First-principles data

Calculations on BaO6Pt3 (space group Cmmm) with MACE-MPA-0 (machine-learned potential) yield a bulk elastic modulus of 151 GPa.
Calculations on ordered In0.5Ga0.5S (space group P4/mmm) with SevenNet-l3i5 (machine-learned potential) yield a bulk elastic modulus of 58 GPa.
Calculations on rock-salt HfC (space group Fm-3m) (+2.25% shear strain between [001] and [110]) with vdW-DF2 yield a frequency of the lowest Γ-point optical mode (negative values denote imaginary frequencies) of 373.9 cm⁻¹.
Calculations on an atomically thin sheet of I2Mg (uniaxially strained in-plane by -1.6%, normal to a shortest lattice vector) with DFT-PBEsol yield an electron affinity χ of 2.8 eV.
Calculations on WFeCu2Sb2 (space group P4mm) (+4.5% uniaxial strain along [110]) with DFT-PBE (remark: doubtful: the average over energy may be far from the value at the Fermi level itself, and can even change the other way) yield a density of states N(E) averaged over approximately E_F ± 0.4 eV of 0.726 states/eV per atom.
Calculations on BeP2SY2 (space group P-6m2) with WC yield a computed minimum vertical band gap of 1.332 eV.
With DFT-r2SCAN, we obtain for ordered Mg0.5Zn0.5O (space group P3m1) (ε_biax = -1% in the (10-10) plane) (remark: without LO-TO splitting) a maximum zone-center phonon frequency (no LO-TO splitting) of 678 cm⁻¹.
Calculations on TiMoGe4 (space group P2/c) (on the lattice of TiMoSi4) with DFT-r2SCAN yield a mean NN distance of 2.510 Å and a first-shell ⟨d⟩ at the Ge site of 2.731 Å.